Computed values

1. PdCu2O4 (No. 2): DFT-r2SCAN elastic stiffness constant C45 -9.2 GPa, elastic stiffness constant C46 -0.9 GPa, elastic stiffness constant C56 -5.4 GPa
2. Sn5Se5S (C2/m): r²SCAN+rVV10 elastic stiffness constant C44 14.9 GPa, elastic stiffness constant C55 31.4 GPa, elastic stiffness constant C66 13.8 GPa, elastic stiffness constant C15 -11.2 GPa, elastic stiffness constant C25 0.0 GPa, elastic stiffness constant C35 13.9 GPa
3. AsTeSe2 (No. 1): r²SCAN+rVV10 elastic stiffness constant C11 10.3 GPa, elastic stiffness constant C12 7.5 GPa, elastic stiffness constant C13 3.4 GPa, elastic stiffness constant C22 30.1 GPa, elastic stiffness constant C23 10.1 GPa, elastic stiffness constant C33 14.2 GPa
4. ZnNi6Zr2 (No. 12): DFT-r2SCAN elastic stiffness constant C44 60.6 GPa, elastic stiffness constant C55 69.9 GPa, elastic stiffness constant C66 72.8 GPa, elastic stiffness constant C15 -14.6 GPa, elastic stiffness constant C25 30.8 GPa, elastic stiffness constant C35 -5.8 GPa
5. VBO4 (No. 82): DFT-r2SCAN elastic stiffness constant C16 1.1 GPa
6. CrTi2Se6 (C2/m): r²SCAN+rVV10 elastic stiffness constant C46 15.3 GPa
7. SnZnPdRh (No. 119): DFT-r2SCAN elastic stiffness constant C11 189 GPa, elastic stiffness constant C12 153 GPa, elastic stiffness constant C13 156 GPa, elastic stiffness constant C33 188 GPa, elastic stiffness constant C44 68.7 GPa, elastic stiffness constant C66 59.7 GPa
8. Ni2CoMo (No. 63): DFT-r2SCAN elastic stiffness constant C44 97.7 GPa, elastic stiffness constant C55 69.2 GPa, elastic stiffness constant C66 79.1 GPa
9. gadolinium pyrosilicate (No. 12): DFT-r2SCAN elastic stiffness constant C44 70.6 GPa, elastic stiffness constant C55 81.3 GPa, elastic stiffness constant C66 46.9 GPa, elastic stiffness constant C15 -21.9 GPa, elastic stiffness constant C25 41.6 GPa, elastic stiffness constant C35 14.2 GPa
10. C14H15NOS (No. 7): r²SCAN+rVV10 elastic stiffness constant C11 38.4 GPa, elastic stiffness constant C12 13.3 GPa, elastic stiffness constant C13 8.9 GPa, elastic stiffness constant C22 15.6 GPa, elastic stiffness constant C23 7.8 GPa, elastic stiffness constant C33 16.5 GPa
11. Sr2OCN2 (No. 166): DFT-r2SCAN elastic stiffness constant C11 108 GPa, elastic stiffness constant C12 47.9 GPa, elastic stiffness constant C13 53.5 GPa, elastic stiffness constant C33 162 GPa, elastic stiffness constant C44 6.3 GPa, elastic stiffness constant C14 2.0 GPa
12. AlCo2Sc2 (No. 71): DFT-r2SCAN elastic stiffness constant C44 28.0 GPa, elastic stiffness constant C55 50.3 GPa, elastic stiffness constant C66 59.5 GPa
13. CuRu2(P2O7)2 (P-1): DFT-r2SCAN elastic stiffness constant C24 28.2 GPa, elastic stiffness constant C25 25.6 GPa, elastic stiffness constant C26 -11.3 GPa, elastic stiffness constant C34 5.7 GPa, elastic stiffness constant C35 -5.6 GPa, elastic stiffness constant C36 -26.6 GPa
14. SnRh5Y2Si2 (No. 127): DFT-r2SCAN elastic stiffness constant C11 233 GPa, elastic stiffness constant C12 112 GPa, elastic stiffness constant C13 126 GPa, elastic stiffness constant C33 261 GPa, elastic stiffness constant C44 67.4 GPa, elastic stiffness constant C66 73.1 GPa
15. VRh2Pt6 (C2/m): DFT-r2SCAN elastic stiffness constant C11 383 GPa, elastic stiffness constant C12 209 GPa, elastic stiffness constant C13 165 GPa, elastic stiffness constant C22 359 GPa, elastic stiffness constant C23 204 GPa, elastic stiffness constant C33 380 GPa
16. Y2BaSe4 (No. 63): r²SCAN+rVV10 elastic stiffness constant C44 26.0 GPa, elastic stiffness constant C55 28.9 GPa, elastic stiffness constant C66 43.2 GPa